* Nb at the (11-23)[1-100] symmetric tilt grain boundary in hcp Ru, one solute atom per 0.83 nm²: r2SCAN (remark: this method missed its lab check) segregation energy from a substitutional site in bulk Ru (negative if bound) (most stable site) -0.90 eV